Cd₂Cl₇CsNa₂ (I4/mmm, #139) / r²SCAN + spin-orbit coupling / valence-band spin-splitting energy 0.00 meV / valence-band spin-splitting coefficient α 0.00 eV Å / conduction band spin-splitting energy 0.00 meV / conduction band spin splitting parameter α_c 0.00 eV Å
ruthenium(III) bromide (RuBr₃) (Pmmn, #59) / r²SCAN + spin-orbit coupling / valence-band spin-splitting energy 0.00 meV / valence-band spin-splitting coefficient α 0.00 eV Å / conduction band spin-splitting energy 0.00 meV / conduction band spin splitting parameter α_c 0.00 eV Å
K3BeZr6Cl15 (C2/c) / r²SCAN + spin-orbit coupling / valence-band spin-splitting energy 0.00 meV / valence-band spin-splitting coefficient α 0.00 eV Å / conduction band spin-splitting energy 0.00 meV / conduction band spin splitting parameter α_c 0.00 eV Å
S₅TiY₂ (Pnma, #62) / r²SCAN + spin-orbit coupling / valence-band spin-splitting energy 0.00 meV / valence-band spin-splitting coefficient α 0.00 eV Å / conduction band spin-splitting energy 0.00 meV / conduction band spin splitting parameter α_c 0.00 eV Å
MgSO4 (I-4) / r²SCAN + spin-orbit coupling / valence-band spin-splitting energy 0.00 meV / conduction band spin-splitting energy 0.00 meV
FrSiH3 (Pnma) / r²SCAN + spin-orbit coupling / valence-band spin-splitting energy 0.00 meV / valence-band spin-splitting coefficient α 0.00 eV Å / conduction band spin-splitting energy 0.00 meV / conduction band spin splitting parameter α_c 0.00 eV Å
C₆Cs₂N₉Na (P6₃/m, #176) / r²SCAN + spin-orbit coupling / valence-band spin-splitting energy 0.00 meV / valence-band spin-splitting coefficient α 0.00 eV Å / conduction band spin-splitting energy 0.00 meV / conduction band spin splitting parameter α_c 0.00 eV Å
MgCl₂·12H₂O (P2₁/c, #14) / r²SCAN + spin-orbit coupling / valence-band spin-splitting energy 0.00 meV / valence-band spin-splitting coefficient α 0.00 eV Å / conduction band spin-splitting energy 0.00 meV / conduction band spin splitting parameter α_c 0.00 eV Å